gaseous Ru(allyl), name: (allyl)ruthenium; B2GP-PLYP-D3(BJ)//ωB97X-D3(BJ) (remark: not checked against measurements; lacks the spin-orbit correction); vertical electron affinity 0.33 eV